We ran r2SCAN on Zr3PdCu2Al3 (space group P-62m, hexagonal) and found that its lattice constant a is 6.586 Å and its lattice constant c is 4.049 Å. We ran rev-vdW-DF2 on Fe substituting for Ir in MoIr3 (space group P63/mmc) (1 in 18) and found that its density of states within about 0.4 eV of the Fermi level is 0.640 states/eV per atom, its spin polarisation near the Fermi level is 2.94 %, its net spin moment of the cell is 0.681 μB and its largest spin moment on one atom is 1.055 μB. We ran r²SCAN+rVV10 on Sb substituting for Sn (Sb_Sn) (9-fold site) in Ca3Ni2Sn4 (space group C2/m, monoclinic) (1-in-16 replacement) and found that its density of states within about 0.4 eV of the Fermi level is 0.489 states/eV per atom. We ran r2SCAN on Mo3N2 (10-11) (space group R-3m, rhombohedral) (d_slab = 4.9 Å) and found that its density of states within about 0.2 eV of the Fermi level is 0.492 states/eV per atom. We ran PBEsol on Y2CdGe2 (space group P4/mbm, tetragonal) and found that its density of states within about 0.4 eV of the Fermi level is 0.322 states/eV per atom. We ran HSE06 on strontium selenite (space group P2_1/m, monoclinic) and found that its calculated smallest direct gap is 5.116 eV. We ran HSE06 on a (100) thin film of YNiSiN (about 7 Å thick, orientation given in the ordered crystal's axes, with cobalt in place of the outermost nickel) and found that its density of states within about 0.2 eV of the Fermi level is 0.221 states/eV per atom. We ran mBEEF on ZrPt6Cu (space group P4/mmm, tetragonal) and found that its density of states within about 0.4 eV of the Fermi level is 0.771 states/eV per atom. When Rb2P2MnS6 (010) (space group P2_1/c, monoclinic) (d_slab = 6.1 Å) is calculated with PBEsol, the electron affinity is 3.0 eV. We ran MACE-MPA-0 (machine-learned potential) on Cr substituting for Ti (Cr_Ti) in beta-Ti3Au (1-in-24 replacement) and found that its substitution energy is 0.5 eV. When Pt7Cu (space group Fm-3m) is calculated with optB86b-vdW, the density of states within about 0.4 eV of the Fermi level is 1.192 states/eV per atom. We ran PBEsol on In substituting for Ga in GaSn2Sb (space group I-42d) (1 in 8) and found that its density of states within about 0.4 eV of the Fermi level is 0.116 states/eV per atom. We ran r²SCAN+D3(BJ)-ATM on Rh2ZnGe (110) (space group Fm-3m, cubic) (d_slab = 8.4 Å) and found that its density of states within about 0.2 eV of the Fermi level is 0.485 states/eV per atom. We ran optB88-vdW on Cr substituting for Ge (Cr_Ge) (site 1 of 2) in SnGe2Si3N8 (space group Pm, monoclinic) (1-in-4 replacement) and found that its net spin moment of the cell is 2 μB and its largest spin moment on one atom is 1.776 μB. When Be3ZnTe4 (space group P-43m, cubic) is calculated with PET-MAD-S 1.6 (machine-learned potential), the bulk modulus is 53 GPa. We ran r2SCAN on orthorhombic lanthanum ytterbium oxide (100) (space group Pnma, orthorhombic) (d_slab = 12.0 Å) (remark: doubtful) and found that its calculated band gap is 0.0 eV. We ran PBEsol on Hg substituting for Al (Hg_Al) (13-fold site) in MnNi2Al3 (space group P4/mmm, tetragonal) (1-in-12 replacement) and found that its density of states within about 0.4 eV of the Fermi level is 0.490 states/eV per atom, its spin polarisation near the Fermi level is -12.51 %, its net spin moment of the cell is 8.692 μB and its largest spin moment on one atom is 2.272 μB. We ran r2SCAN on a neutral Hf-on-Ti antisite in Hf2TiN2O3 (space group Amm2) (48-atom cell, from the pure elements) (remark: doubtful: two programs disagree under PBEsol) and found that its formation energy is -1.1 eV. When a neutral W monovacancy (v_W) in TiVWSi6 (space group P2, monoclinic) (36-atom cell, chemical potentials of the pure elements) is calculated with r²SCAN+SOC (remark: doubtful: it includes the strain energy of another functional's geometry), the formation energy is 3.1 eV. We ran LDA on V7Mo2 (100) (space group C2/m, monoclinic) (d_slab = 9.0 Å) and found that its density of states within about 0.2 eV of the Fermi level is 1.233 states/eV per atom. When ordered Al0.5Ga1.5Se3 (space group Cm, monoclinic) is calculated with PET-MAD-S 1.6 (machine-learned potential), the shear modulus (Hill average) is 18.15 GPa, the Young's modulus (Hill average) is 44.94 GPa, the highest zone-centre vibration of the computed cell is 413.1 cm⁻¹, the energy of mixing from Ga2Se3 and Al2Se3 in the I41md structure is 0.162 meV/atom, the Poisson's ratio (Hill average) is 0.238 and the longitudinal speed of sound in a polycrystal is 3.533 km/s. Experimentally, bulk Nb2Pt (P42/mnm) has a band gap of 0 eV (a metal, no gap). We ran HISS on Nb2Pt (101) (space group I4/mcm, tetragonal) (d_slab = 10.0 Å) and found that its calculated band gap is 0.0 eV. We ran PBEsol on SrSn2Se3 (space group Pmc2_1, orthorhombic) (remark: doubtful: the gap is so narrow that the bands may be inverted) and found that its mean electron effective mass is 0.15 electron masses. When undoped CuAlSe2 (chalcopyrite, I-42d) is measured, the band gap is 2.67 eV (298 K). When Ni substituting for Cu (Ni_Cu) in CuAu-ordered copper aluminum diselenide (1-in-8 replacement) is calculated with DD-r²SCANH (remark: doubtful), the calculated widest gap near the Fermi level is 1.818 eV and the calculated gap between filled and empty levels is 1.818 eV. We ran EV93 on Zn3TeSe2 (space group I2_12_12_1, orthorhombic) and found that its mean electron effective mass is 0.10 electron masses. When a neutral Ta vacancy in TiTaMo2 (space group P4/mmm) (32-atom cell, from the pure elements) is calculated with r²SCAN+SOC, the formation energy is 3.7 eV. When Au4Cu2ZrPbTe8 (space group Amm2, orthorhombic) is calculated with r²SCAN+rVV10, the formation energy is -0.1 eV per atom. We ran PBEsol on MgHfZrAg (space group P4mm, tetragonal) and found that its volume is 20 Å³ per atom. We ran PBEsol on Sc2Cu6Ge (space group C2/m) and found that its volume is 14 Å³ per atom. When an atomically thin sheet of Sn2Pt2SSe7 (space group Cm, monoclinic) (1-layer-thick film) is calculated with HSE06, the calculated band gap is 1.6 eV. When Sn3PbSSe2Te (space group I4/mmm, tetragonal) is calculated with r2SCAN, the volume is 29 Å³ per atom. When Ru substituting for Lu (Ru_Lu) in M-type lutetium tantalate (space group C2/c, monoclinic) (1-in-4 replacement) is calculated with BLYP, the net spin moment of the cell is 1 μB and the largest spin moment on one atom is 0.828 μB.